Q: What does rev-vdW-DF2 give for an ordered monolayer of the thiol C18H38S (R-SH → RS* + ½ H2, R = octadecyl) on bare (100)-oriented copper surface (2-molecule cell, 4.51 molecules/nm²) (remark: this kind of calculation missed its lab check; without the metal adatoms that real thiolates bind; such changes were mostly too negative)?
A: The change in work function on coating is -1.91 eV.

Task: estimate the BEEF-vdW on rev-vdW-DF2 geometries result for an ordered monolayer of the alkyne C12H5F17 (R-C≡CH → RCC* + ½ H2, R = 1H,1H,2H,2H-perfluorodecyl) on bare (110)-oriented tungsten surface (1-molecule cell, 3.54 molecules/nm²) (remark: this kind of calculation missed its lab check; such changes were mostly too negative).
Answer: change in work function on coating 0.69 eV

Q: What does BEEF-vdW on rev-vdW-DF2 geometries give for an ordered monolayer of the phosphonic acid C4H11O3P (R-PO(OH)2 → RPO3* + H2, R = butyl) on bare (110)-oriented molybdenum surface (1-molecule cell, 3.58 molecules/nm²) (remark: this kind of calculation missed its lab check; such changes were mostly too negative)?
A: The change in work function on coating is -1.67 eV.

Task: estimate the r²SCAN+rVV10 on rev-vdW-DF2 geometries result for an ordered monolayer of the carboxylic acid C12H24O2 (R-COOH → RCOO* + H*, R = undecyl, H* on a surface anion) on bare monoclinic HfO2(001) substrate (2-molecule cell, 2.53 molecules/nm²) (remark: this kind of calculation missed its lab check; such changes were mostly too negative; includes a rearrangement of the surface).
Answer: change in work function on coating (the step in the vacuum level, with no band bending) -1.75 eV

Q: What does optB88-vdW on rev-vdW-DF2 geometries give for an ordered monolayer of the carboxylic acid C3H6O2 (R-COOH → RCOO* + H*, R = ethyl, H* on a surface anion) on bare α-Al2O3(0001) slab (1-molecule cell, 5.11 molecules/nm²) (remark: this kind of calculation missed its lab check; such changes were mostly too negative)?
A: The change in work function on coating (the step in the vacuum level, with no band bending) is -0.60 eV.